Simulation summary

rhombohedral Bi3SbTe6 [#160], +1% biaxial strain in the (0001) plane | PBE+D3(BJ) | out-of-plane strain normal to (0001) -1.097 %
FeTaS4 [P-6m2], -1.5% biaxial strain in the (0001) plane | PBE+D3(BJ) | out-of-plane strain normal to (0001) 0.795 %
trigonal N3Sc2Y [#164], +0.5% biaxial strain in the (0001) plane | GGA-PBEsol | out-of-plane strain normal to (0001) -0.238 %
hexagonal C2CrMo [#194], -3% biaxial strain in the (0001) plane | GGA-PBEsol | out-of-plane strain normal to (0001) 1.583 %
rhombohedral CuK5Sb2 [#166], +2.4% biaxial strain in the (0001) plane | GGA-PBEsol | out-of-plane strain normal to (0001) -0.353 %
NaLiTe2 [P63/mmc], +1.5% biaxial strain in the (0001) plane | GGA-PBEsol | out-of-plane strain normal to (0001) -0.364 %
trigonal CdHgS3Zn [#156], -2.4% biaxial strain in the (0001) plane | GGA-PBEsol | out-of-plane strain normal to (0001) 2.024 %
rhombohedral Co2Cu3 [#166], +0.5% biaxial strain in the (0001) plane | GGA-PBE | out-of-plane strain normal to (0001) -0.304 %
trigonal MoSeS (molybdenum sulfide selenide) [#164], +1.2% biaxial strain in the (0001) plane | PBE+D3(BJ) | out-of-plane strain normal to (0001) -0.440 %
trigonal AsCd2Cl [#156], -1.2% biaxial strain in the (0001) plane | GGA-PBE | out-of-plane strain normal to (0001) 1.263 %
rhombohedral Ir3O8W [#148], +1.2% biaxial strain in the (0001) plane | GGA-PBEsol | out-of-plane strain normal to (0001) -1.374 %
rhombohedral NiRu [#166], +1% biaxial strain in the (0001) plane | r²SCAN | out-of-plane strain normal to (0001) -0.606 %
hexagonal AlInO3 [#194], -0.5% biaxial strain in the (0001) plane | GGA-PBEsol | out-of-plane strain normal to (0001) 0.435 %
SiO2 [P3121], +3.6% biaxial strain in the (0001) plane | LDA | out-of-plane strain normal to (0001) -0.529 %
trigonal Ge5Si [#156], +2% biaxial strain in the (0001) plane | GGA-PBEsol | out-of-plane strain normal to (0001) -0.866 %
hexagonal Ag2CoCu [#187], -0.5% biaxial strain in the (0001) plane | GGA-PBE | out-of-plane strain normal to (0001) 0.411 %
rhombohedral Co3Ni2Pd2 [#160], -0.8% biaxial strain in the (0001) plane | GGA-PBE | out-of-plane strain normal to (0001) 0.543 %
rhombohedral Al3As2InP2 [#160], -1.5% biaxial strain in the (0001) plane | GGA-PBEsol | out-of-plane strain normal to (0001) 0.864 %
hexagonal Br2PPb2Rb [#187], -2% biaxial strain in the (0001) plane | GGA-PBE | out-of-plane strain normal to (0001) 1.276 %
hexagonal CsMnI3 (cesium manganese iodide) [#194], -3.6% biaxial strain in the (0001) plane | r²SCAN | out-of-plane strain normal to (0001) 1.139 %
rhombohedral InO6Sc3 [#146], -2% biaxial strain in the (0001) plane | GGA-PBE | out-of-plane strain normal to (0001) 1.894 %
Cd2TiSnO6 [R3], +1.6% biaxial strain in the (0001) plane | r²SCAN | out-of-plane strain normal to (0001) -1.649 %
V2RuCoSi2 [R-3m], -0.5% biaxial strain in the (0001) plane | GGA-PBEsol | out-of-plane strain normal to (0001) 0.598 %
rhombohedral Bi2MgO6Ti [#148], +1.5% biaxial strain in the (0001) plane | GGA-PBEsol | out-of-plane strain normal to (0001) -0.689 %